Computed values

At the hybrid DFT (HSE06) level, substitutional Rb on the Sr site in SrSnO3 (space group Imma, #74) (substitution level 1/6) (remark: doubtful: it includes the strain energy of another functional's geometry) shows an energy of substitution of 6.11 eV. At the DFT (PBEsol) level, substitutional La on the Sc site in Sc4C3 (space group I-43d, #220) (substitution level 1/16) shows an energy of substitution of 2.24 eV. At the MACE-MPA-0 (machine-learned potential) level, substitutional Al on the In site in wurtzite InAs (substitution level 1/18) shows an energy of substitution of -0.32 eV. According to SG4, Ag substituting for In in Ta3In (space group Pm-3n) (1 in 8) has an energy of substitution of 0.60 eV. According to PET-OMat-S+D3(BJ) (machine-learned potential), Ge substituting for As (site 6 of 6) in InGa3Al2As6 (space group P1) (1 in 12) has an energy of substitution of 1.34 eV. At the r²SCAN+D3(BJ) level, W substituting for Ta (site 1 of 2) in 4Hc-TaSe2 (space group P63mc) (1 in 12) shows an energy of substitution of 1.07 eV. According to PET-OMat-S (machine-learned potential), substitutional Hf on the Zr site (next to 3 C and 3 N) in Zr2TiCN2 (space group P3m1, #156) (substitution level 1/8) has an energy of substitution of -0.12 eV. According to DFT-LDA, Ge substituting for Sb in SbSeCl (space group R-3m) (1 in 8) (remark: doubtful: it includes the strain energy of another functional's geometry) has an energy of substitution of 0.54 eV. According to MACE-MPA-0 (machine-learned potential), B substituting for Be in BeCdSe2 (space group I-42d) (1 in 8) has an energy of substitution of 2.71 eV. According to DFT (PBEsol), substitutional Sb on the Te site (site 1 of 4) in CuGa5Te8 (space group C2, #5) (substitution level 1/24) (remark: doubtful) has an energy of substitution of 0.62 eV. According to MS-B86bl, substitutional Ti on the Y site in Y2ScAlN4 (space group C2/m, #12) (substitution level 1/8) (remark: doubtful: it includes the strain energy of another functional's geometry) has an energy of substitution of -0.09 eV. At the DFT (PBEsol) level, substitutional N on the O site (site 3 of 3) in NaCr3O8 (space group C2/m, #12) (substitution level 1/24) shows an energy of substitution of 3.63 eV. According to OFR2, As substituting for Al in AgAlO2 (space group P63/mmc) (1 in 8) (remark: doubtful: it includes the strain energy of another functional's geometry) has an energy of substitution of 6.83 eV. At the DFT (r2SCAN) level, substitutional As on the C site (5-fold site) in rhombohedral Al4C3 (space group R-3m, #166) (substitution level 1/27) shows an energy of substitution of 3.17 eV. According to r²SCAN+rVV10, substitutional W on the Mo site in TiNbMo (space group P3m1, #156) (substitution level 1/9) has an energy of substitution of 0.20 eV. At the r²SCAN+SOC level, Sb substituting for Pt in L12 Pt3In (space group Pm-3m) (1 in 24) (remark: doubtful: it includes the strain energy of another functional's geometry) shows an energy of substitution of 0.15 eV. At the r²SCAN+D3(BJ) level, substitutional N on the S site (site 3 of 5) in ZrSn3S5Se3 (space group P3m1, #156) (substitution level 1/15) shows an energy of substitution of 2.09 eV. At the DFT (PBEsol) level, H substituting for N (site 1 of 3) in HfNb2N3 (space group P-6m2) (1 in 24) shows an energy of substitution of 3.03 eV. According to hybrid DFT (HSE06), Y substituting for Sr in Sr2PtNSb (space group P4/mmm) (1 in 12) has an energy of substitution of -0.25 eV. At the DFT (r2SCAN) level, substitutional Ge on the O site (site 2 of 2) in ramsdellite TiO2 (space group Pnma, #62) (substitution level 1/16) shows an energy of substitution of 7.17 eV. According to hybrid DFT (HSE06), Zr substituting for Y in YRh2PtB (space group P2/m) (1 in 6) has an energy of substitution of 0.97 eV. According to DFT (r2SCAN), substitutional I on the Te site (site 1 of 7) in W4STe7 (space group P3m1, #156) (substitution level 1/28) (remark: doubtful: it includes the strain energy of another functional's geometry) has an energy of substitution of 0.99 eV. At the DFT (r2SCAN) level, substitutional Lu on the Pd site in PdCoO2 delafossite (substitution level 1/7) shows an energy of substitution of -4.08 eV. According to SevenNet-0 (machine-learned potential), Bi substituting for Si in Ag2FeSiS4 (space group Pc) (1 in 4) has an energy of substitution of 1.52 eV. At the hybrid DFT (HSE06) level, substitutional Al on the Ge site in Zr2TiGeO8 (space group I-4, #82) (substitution level 1/4) shows an energy of substitution of -0.35 eV. According to DFT (PBEsol), Pt substituting for Ir in Sr2IrCoSi2 (space group P-4m2) (1 in 4) has an energy of substitution of -0.11 eV. According to PET-MAD-S 1.6 (machine-learned potential), substitutional In on the Sb site in Ti3Sb (space group Pm-3n, #223) (substitution level 1/8) has an energy of substitution of 1.31 eV. At the DFT (PBEsol) level, substitutional Ba on the Ca site (next to 1 Ca, 12 Pt and 3 Sr) in SrCa3Pt8 (space group Cm, #8) (substitution level 1/9) shows an energy of substitution of 0.47 eV. At the DFT (PBEsol) level, O substituting for C in Hf3CSb (space group Cmcm) (1 in 6) shows an energy of substitution of -2.59 eV. At the optB88-vdW level, Bi substituting for Sb (next to 3 Ca, 1 Hf and 2 Zr) in Ca2HfZrSb4 (space group P2/m) (1 in 16) (remark: doubtful: it includes the strain energy of another functional's geometry) shows an energy of substitution of 0.61 eV. At the DFT (r2SCAN) level, substitutional F on the O site (4-fold site) in Ba2UCuO6 (space group I4/m, #87) (substitution level 1/18) shows an energy of substitution of -0.97 eV. According to r²SCAN+rVV10, substitutional Mg on the In site in InFeB2O6 (space group R-3, #148) (substitution level 1/7) (remark: not the ground state) has an energy of substitution of -0.57 eV.